DFT results

We ran r²SCAN on the (11-20) surface of Zn3InAlO6 (space group R3m) and found that its E_surf is 1.22 J/m^2.